crystal; case; method; remark; quadrupole coupling C_Q of ¹¹⁵In [MHz]
amorphous InGaZnO4; "In atom (bonded to 5 O; 2.85 Å from the defect) at interstitial H (charge -1; as a hydroxyl; nearest metals Zn at 2.4 Å, Zn at 2.6 Å, In at 2.8 Å, In at 2.8 Å and In at 2.9 Å)"; HSE06 on r2SCAN geometries; "such values missed their lab check, which had only other elements; a learned potential made the glass; it may ionize in a larger cell; metals trap two of the electrons, and in HSE06 such forms are almost never as stable as charge +1"; -293